DFT results

## silicon carbodiimide nitride (Si₂CN₄) (space group Aea2, #41), substitutional Zr impurity at the Si site
DD-RSH-CAM results
remark: this charge state isn't settled
distance between Zr and its nearest neighbor N in the +1 charge state: 1.98 Å
displacement of Zr from the lattice site in charge state +1: 0.23 Å
distance between Zr and its nearest neighbor N in the 0 charge state: 2.01 Å
displacement of Zr from the lattice site in charge state 0: 0.27 Å
distance between Zr and its nearest neighbor N in the -1 charge state: 2.09 Å
displacement of Zr from the lattice site in charge state -1: 0.45 Å